Calculated properties

r2SCAN+rVV10 run on bare (0001)-oriented ruthenium surface, C atom (bonded to H and 2 C, and to Ru of the surface; one of 4 alike) of intact adsorbed CpH, adsorbed at a surface density of 0.99 × 10¹⁴ per cm² finished: C–H bond length = 1.08 Å, min. C-C bond distance = 1.43 Å, maximum C–C bond length = 1.52 Å, r(C_ads–Ru_surf) = 2.17 Å, vertical offset Δz from the highest non-H atom of the pre-adsorption surface = 2.2 Å
r2SCAN+rVV10 run on hydroxylated α-Al2O3(0001), with 15.3 bridging OH per nm², C atom (in a molecule with no bond to the surface; bonded to H, 2 C and Zr; one of 5 alike) of intact adsorbed ZrCp(NMe2)3, coverage 0.73 per nm² finished: C–H bond length = 1.08 Å, min. C-C bond distance = 1.41 Å, maximum C–C bond length = 1.42 Å, C–Zr bond length = 2.53 Å, vertical offset Δz from the highest non-H atom of the pre-adsorption surface = 4.3 Å
r2SCAN+rVV10 run on (101) surface of α-cristobalite SiO2 with a single-silanol density of 4.9 nm⁻², C atom (in C3H9O4Si; bonded to 2 H, O and C) of the adsorbed product of the step O-SiHMe(OEt)* + O3 → O-SiH(OEt)(OOOMe)* (earlier: SiHMe(OEt)2 binds at O-H and loses OEt as EtOH), adsorbed at a surface density of 0.61 × 10¹⁴ per cm² (remark: the product may have lower forms) finished: C–H bond length = 1.09 Å, C–O bond length = 1.44 Å, bonded C–C distance = 1.51 Å, vertical offset Δz from the highest non-H atom of the pre-adsorption surface = 2.1 Å
r2SCAN+rVV10 run on a-HfO2 with F coverage of 6.7 nm⁻², C atom (bonded to 3 H and C; one of 2 alike) of intact adsorbed iPrOH, adsorbed at a surface density of 0.84 × 10¹⁴ per cm² (remark: one small patch, and a learned potential made the glass; the surface is metastable, as it has a lower form; a bond of the surface opens) finished: C–H bond length = 1.09 Å, bonded C–C distance = 1.51 Å, vertical offset Δz from the highest non-H atom of the pre-adsorption surface = 1.7 Å
r2SCAN+rVV10 run on (-111)-oriented monoclinic ZrO2 after surface hydroxylation (4.5 × 10¹⁴ OH/cm² in bridging sites), C atom (bonded to 3 H and C; one of 3 alike) of intact adsorbed dicobalt hexacarbonyl tert-butylacetylene, adsorbed at a surface density of 0.75 × 10¹⁴ per cm² (remark: at best metastable, as a reacted form is lower) finished: C–H bond length = 1.09 Å, bonded C–C distance = 1.54 Å, vertical offset Δz from the highest non-H atom of the pre-adsorption surface = 3.5 Å
r2SCAN+rVV10 run on hydroxylated hexagonal La2O3(0001), with 10.0 OH per nm², C atom (in C2H6AlO; bonded to 3 H and C) of the adsorbed product of the step O-AlEt2* + H2O → O-AlEt(OH)* + C2H6 (earlier: AlEt3 monomer binds at O-H and loses Et as C2H6), coverage 0.83 per nm² (remark: one of several forms of this termination; the surface is metastable, as it has a lower form; the product may have lower forms) finished: C–H bond length = 1.10 Å, bonded C–C distance = 1.54 Å, vertical offset Δz from the highest non-H atom of the pre-adsorption surface = 2.3 Å
r2SCAN+rVV10 run on β-Si3N4(10-10) termination carrying 4.5 NH2 + 4.5 NH per nm², C atom (in CHO2; bonded to H and 2 O) of the adsorbed product of the step NH2* + HCOOH → O2CH* + NH3, adsorbed at a surface density of 0.76 × 10¹⁴ per cm² (remark: the product may have lower forms) finished: C–H bond length = 1.10 Å, shortest C–O bond length = 1.21 Å, longest C-O bond distance = 1.32 Å, vertical offset Δz from the highest non-H atom of the pre-adsorption surface = 0.7 Å
r2SCAN+rVV10 run on bare (111)-oriented copper surface, C atom (bonded to H, O and 2 C; C-O 1.42 Å, C-C 1.52 Å) of intact adsorbed Ti(OiPr)4, adsorbed at a surface density of 0.67 × 10¹⁴ per cm² finished: C–H bond length = 1.10 Å, vertical offset Δz from the highest non-H atom of the pre-adsorption surface = 6.1 Å
r2SCAN+rVV10 run on clean AlN(10-10) slab, C atom (in C5H16NSi2; bonded to 3 H and Si; one of 5 alike) of reacted SiMe3(NHSiMe3) (split into C5H16NSi2 (on Al and N) and CH3 (on Al)), adsorbed at a surface density of 0.59 × 10¹⁴ per cm² (remark: other products may be lower) finished: C–H bond length = 1.09 Å, C–Si bond length = 1.87 Å, vertical offset Δz from the highest non-H atom of the pre-adsorption surface = 2.9 Å